First-principles data

Q: What does r²SCAN-D4/SMD//B3LYP-D4 give for the aqueous Si(GeH$_{3}$)(OH)$_{2}$-GeH$_{3}$ + HF$_{2}$⁻ reaction (Si–Ge cleavage, SiGe cluster model) (6 additional explicit H₂O, etchant at 1 mol L⁻¹, associative reaction path) (remark: this method missed its lab check; ωB97M-V's barriers for Ge and SiGe are far above those from measured etch rates)?
A: The Gibbs energy barrier at 25 °C (largest rise from the reactants or any minimum reached first) is 47.7 kJ/mol and the log10 of the Eyring rate per bond in s⁻¹ (25 °C, 1 mol/L of etchant) is 4.4.

Q: What does HSE06//r²SCAN+rVV10 give for InP(110) + 2.7 Br/nm² (adsorbed on the bare surface) (A = 1.47 nm² per surface cell) (remark: a rebuilt layer, which a real surface needn't reach; r2SCAN+rVV10 missed its lab check on level shifts)?
A: The shift of the vacuum level from the unmodified surface (against the potential deep in the slab) is 0.94 eV.

Q: What does DD-PBE0 on HSE06 geometries give for a defect pair of a Ti substitutional on Si and a Cl substitutional on C in 4H-CSi (4H polytype, charge +1, spin 1, on the quasi-cubic site of C and the quasi-cubic site of Si, about Cs symmetry, nucleus: Si with 3 C at 1.83 to 1.84 Å and 2 Si at 2.61 to 2.62 Å, 4.14 Å from the atom with the most spin) (remark: the ground state is unsure)?
A: The net spin on the atom (in its Voronoi cell) is 0.344 electrons.

Task: estimate the RPBE result for Al$_{2}$Cu (space group I4/mcm) (C16 structure, uniaxial tension along [001], all other stress components relaxed) (remark: not checked against measurements; the functionals may not fail in the same way).
Answer: engineering tensile strain at the peak stress 11.2 %